At the r2SCAN level, RhAl3 (space group Pm-3m, No. 221) shows a lowest zone-center optical phonon frequency (negative if imaginary) of 147.4 cm⁻¹.